Simulation summary

When the etch step (*N)2SiF2 + HCl(g) → (*N)SiClF2 + *NH (HCl breaking the Si-N back bond; once the site has reacted with 1 HF) on amorphous Si3N4 surface terminated with 4.3 NH2 and 4.3 NH per nm² (central Si with r(Si–F) = 1.59, 1.60 Å and r(Si–N) = 1.71, 1.73 Å before reaction, scissile bond 1.71 Å, A_cell = 1.16 nm²) is calculated with rev-vdW-DF2//r2SCAN+rVV10 (remark: not checked against measurements; its edge-sharing tetrahedra may be unusually reactive; one patch of a glass that a learned potential made; one site of one small amorphous model; the surface is metastable, as it has a lower form), the product energy minus the sum of the isolated reactant energies is -0.26 eV.
We ran PBEsol + non-self-consistent spin-orbit coupling on rescaled r2SCAN geometries on cubic NTa in Fm-3m (remark: not checked against measurements) and found that its area-normalised bulk conductance in the ballistic limit ([10-1] direction, 300 K) is 1.58 ×10¹⁵ S/m².
We ran RPBE on r2SCAN geometries on the point defect Rh_i in cubic HfN in Fm-3m (remark: not checked against measurements; it pushes an atom of N off its site) and found that its solution energy of Rh relative to bulk Rh is 7.73 eV.
We ran DFT (PBEsol) on the band of the antisymmetric Zn-O stretch of O bonded to two Zn and Zr (one mode per cell) at the reacting site before the step O-ZrCl3* + H2O → O-ZrCl2(OH)* + HCl (earlier: ZrCl4 binds at O-H and loses Cl as HCl) on a-InGaZnO4 surface at a coverage of 6.9 OH/nm² (cell covering 1.2 square nanometres) (remark: not checked against measurements; one small patch, and a learned potential made the glass; other bonds also changed, which the equation doesn't show; less sure, as it couples to atoms that were held) and found that its IR intensity per cell with the field normal to the surface is 0.6 km/mol.
When the band of the skeletal bend at CH bonded to two C and Hf (the 2nd highest in wavenumber of 3 such; 2 modes per cell) at the reacting site after the step O-H* + Hf(MeCp)2Me(OMe) → O-Hf(MeCp)2Me* + MeOH on hydroxylated (101) face of α-cristobalite SiO2 with 4.9 OH nm⁻² present as single silanols (cell covering 1.6 square nanometres) is calculated with r2SCAN+rVV10 (remark: the product may have lower forms), the portion of the band attributable to the stated motion is 68 %.
We ran r2SCAN meta-GGA on an O atom (bonded to 3 Zn; to 1 Ga and 2 Zn without the defect; 1.46 Å from the defect) at interstitial H (charge -1; as a hydroxyl; nearest metals Ga at 2.4 Å, Zn at 2.5 Å, Zn at 2.5 Å, Zn at 2.7 Å and Zn at 2.7 Å) in amorphous ternary oxide containing gallium and zinc in a mole ratio of 1 to 2 (remark: not checked against measurements; a learned potential made the glass; metals trap two of the electrons, and in HSE06 such forms are almost never as stable as charge +1; includes a lasting rearrangement of the glass; without the cell's charged background, about 0.2 eV higher per unit of positive charge; with the core hole its sign may differ) and found that its O 1s BE shift (initial state only) vs. mean O BE of the defect-free film is 0.19 eV and its initial-state O 1s core-level binding energy shift relative to the same atom in the defect-free structure is 0.39 eV.
We ran DFT (PBEsol) on C-alloyed SrZrO3 perovskite with 1 C on the Zr sublattice per 8 formula units (stress-relaxed, space-group P1, pseudocubic cell edges a ≤ b ≤ c) (remark: not checked against measurements; includes local shifts around the defects) and found that its average polar displacement of Zr along a is 0.028 Å, its average Zr polar off-centering along b is 0.035 Å, its mean Zr polar displacement ⟨u_c⟩ is 0.054 Å and its polarization estimated from nominal ionic charges is 23.5 μC cm⁻².
When the reaction CH2CHCH* + O* → CH2CHC* + OH* on the Pt(111) surface is calculated with rev-vdW-DF2 (remark: not checked against measurements), the surface reaction energy ΔE, each adsorbate in its own cell is -0.08 eV.
We ran HSE06 hybrid DFT on the (La_Al + O_i) complex in alpha-Al2O3 in R-3c (charge +2, spin 1, about C1 symmetry, nucleus: O with 4 Al at 1.86 to 2.02 Å, 4.81 Å from the atom with the most spin) and found that its ¹⁷O A_iso is -10.1 MHz, its ¹⁷O anisotropic HFCC A_aniso (A∥ = A_iso + 2A_aniso) is -8.28 MHz, its nuclear quadrupole coupling constant of ¹⁷O is 1.76 MHz, its EFG asymmetry parameter η is 0.55, its N↑ − N↓ in the atom's Voronoi cell is 0.093 electrons and its integrated s spin density inside the atomic PAW sphere is 0.003 electrons.
When Re on Mo's site in 2H-MoS2 in P63/mmc (net spin 0 μB at charge +1 and 1 μB at charge 0) is calculated with HSE06 + one-dimensional multiphonon theory (remark: the carrier changes its orbital on the way; other routes probably dominate; such values missed their lab check badly, and real capture can be far faster), the hole capture cross section by direct multiphonon emission at 300 K for the defect in charge state 0 is 2.4e-21 cm², the hole capture cross section by direct multiphonon emission at 150 K for the defect in charge state 0 is 3.8e-24 cm², the hole capture cross section by direct multiphonon emission at 450 K for the defect in charge state 0 is 7.6e-20 cm², the hole capture coefficient C_p at 300 K by direct multiphonon capture, initial charge state 0 is 3.4e-14 cm³/s and the apparent activation energy E_σ for hole capture at charge 0, from the cross-section near 300 K is 0.24 eV.
When a surface O atom (bonded to O and 3 Hf; 2.2 Å below the adsorbate-free surface's top heavy atom) beside reacted F2 (split into 2 × F (on Hf)) on hydroxylated monoclinic HfO2(001) surface (7.6 bridging OH/nm²) (adsorbed at an areal density of 0.95/nm²) is calculated with r2SCAN+rVV10 (remark: other products may be lower), the length of the O–O bond is 1.48 Å, the smallest bond length d(O–Hf) is 2.22 Å and the largest bonded O–Hf distance is 2.49 Å.
When interstitially incorporated Ir in amorphous Nb2O5 (charge +2, Fermi level at the gap centre, ⟨lowest-energy site⟩ averaged over the simulation cells) is calculated with HSE06 on r2SCAN geometries (remark: not checked against measurements; a learned potential made the glass; charge or spin leaves the guest in some cells; the glass settled further in some cells), the insertion energy relative to an isolated Ir atom is -5.19 eV.
When the removal of one surface atom as AuCl3(g) on initially bare Au(111), after adsorbing 13.7 Cl per nm² (0.87 nm² cell) is calculated with rev-vdW-DF2//r2SCAN+rVV10 (remark: not checked against measurements; a rebuilt layer, which a real surface needn't reach; an upper bound), the energy cost of removal at the easiest site found, with any ligands abstracted from the surface is 1.83 eV.
When a Ga atom (bonded to 4 O; 2.96 Å from the defect) at an O vacancy (charge +2; the missing O was bonded to 1 Ga and 2 Zn; nearest metals Zn at 2.3 Å, Zn at 2.4 Å, Zn at 2.9 Å, Ga at 3.0 Å and Ga at 3.1 Å) in a-In–Ga–Zn–O with cation ratio In:Ga:Zn = 1:3:6 is calculated with LAK on r2SCAN geometries (remark: such values missed their lab check; a learned potential made the glass; includes a lasting rearrangement of the glass), the ⁷¹Ga quadrupole coupling constant (C_Q) is 8.7 MHz.
We ran r2SCAN meta-GGA on O interstitial near the HfSiO4–Si(001) interface (0.5 Å from interface 2 into the Si, lower (001) Si face in contact with HfSiO4, 3×Si bonds for Q = +2, 2×Si bonds for Q = -2) (remark: one site in one model; not converged with the cell's size; its depth differs with its charge; the same calculation in HSE06 missed its lab check) and found that its U_eff (q = +1) is -2.55 eV.
When one impact of a neutral 25 eV Ar atom on dimerized Si0.5Ge0.5(100) (2×1) with one H adsorbed on every dimer atom (θ = 0°, impact point 0.1 Å from the uppermost Si atom, impact parameter 0.50 Å to an H at +1.4 Å and 0.10 Å to an Si at 0 Å relative to the top, T_s = 0 K, at the instant of maximum projectile force) is calculated with r2SCAN molecular dynamics (remark: one trajectory, not a mean), the force on the bombarding species is 29.1 eV/Å, the projectile–nearest Si distance is 1.59 Å, the signed depth of the projectile from the uppermost host atom (positive downward) is -1.21 Å and the kinetic energy carried by the projectile is 7.73 eV.
When a surface Mg atom (bonded to 5 O, and to F of the adsorbate; level with the adsorbate-free surface's top heavy atom; one of 3 alike) beside intact adsorbed hexafluorobutadiene on bare (100) face of MgO (adsorbed at an areal density of 0.71/nm²) is calculated with PBEsol ΔSCF on r2SCAN+rVV10 geometries (remark: its lab check passed, but had no case like this; its calibration, in a metal, may not carry over; at best metastable, as a reacted form is lower), the BE(Mg 2p3/2) relative to E_vac of the surface prior to adsorption (single-line experimental calibration) is 53.91 eV.
We ran r2SCAN meta-GGA on cubic SrTiO3 (Pm-3m) with Ta on 12.5% of the Ti sites (2.1×10²¹ cm⁻³) (periodic array of neutral dopants, at the undoped r2SCAN lattice, no spin-orbit coupling) (remark: not checked against measurements; forms that distort the whole host were lower) and found that its doped-to-undoped band velocity ratio at the Fermi surface, corrected for supercell band folding is 1.04, its retained spectral weight (unfolded band, Fermi surface) is 99 %, its tantalum admixture in the band at the Fermi energy is 6.4 % and its replaced-atom character of the undoped band at the Fermi surface is 12 %.
We ran HSE06 on r2SCAN geometries on an O atom (bonded to 3 Ga at 1.82 to 2.00 Å) (the higher in coupling of 2 such) in amorphous Ga2O3 (defect-free, quenched sample 7) (remark: such values missed their lab check; a learned potential made the glass) and found that its C_Q (e²qQ/h) of ¹⁷O is 6.76 MHz.
When the reaction CO2* → CO* + O* on Al/Co-terminated CoAl(110) precovered with 6.6 CO per nm² (0.91 nm² cell) is calculated with rev-vdW-DF2 (remark: this method missed its lab check on clean surfaces' barriers; the layer rearranges into a higher form than its reference, and a lower one may exist), the activation energy from the adsorbed reactant is 0.31 eV, the E_a of the reverse step, with the products adsorbed apart as the reference is 1.66 eV and the E_TS(covered) − E_TS(clean), both relative to the gas phase is 0.32 eV.
We ran LDA on r2SCAN+rVV10 geometries on a free-standing (001) slab of monoclinic (P21/c) Hf0.5Zr0.5O2 with 6 cation layers (Hf and Zr in alternate planes, 2×1 cell, bare, doped with 1 Ge for Hf per 53 Å² cell, dopants in the second cation layer at the face with the lower vacuum level before doping) (remark: not checked against measurements) and found that its ΔE_sol(Ge) (rutile GeO2 in, monoclinic HfO2 out) is 0.632 eV per Ge and its dopant-induced change in the vacuum energy difference across the slab (surface with higher E_vac before doping minus the opposite surface) is -0.11 eV.
When the (As_C + C_i) complex in cubic C in Fd-3m (charge -1, Cs symmetry, local vibrational mode: the highest of 5 found about its light atoms, mainly a stretch of C-C) is calculated with RPBE at r2SCAN's lattice (remark: the defect has a further local mode, which wasn't calculated), the harm. freq. is 1832 cm^-1.
We ran RPBE on r2SCAN geometries on lanthanum diffusion via vacancies in cubic AlIr in Pm-3m (substitutional on the Ir site, paired with V_Ir) (remark: the same calculation in r2SCAN missed its lab check; may not be converged with the cell's size; an upper bound) and found that its Q at fixed vacancy concentration is 2.77 eV.
We ran ωB97X-D3(BJ) on the exchange reaction RuCl4(g) + Al(C2H5)3(g) → Ru(C2H5)Cl3(g) + Al(C2H5)2Cl(g) and found that its length of the reacting Al–C bond in the second reactant is 1.96 Å, its Mayer bond order (MBO) of the reactive Al–C bond in the second reactant is 1.03 and its q(Al) (Hirshfeld, second reactant) is 0.57 e.